Calculated properties

Formula & Theory & Remark & Harmonic heat capacity (500 K) [J/(g K)] & Harmonic heat capacity (600 K) [J/(g K)] \\
\hline
amorphous Ge10Te77Se13 & r2SCAN+rVV10 & a learned potential made the glass & 0.213 & 0.214 \\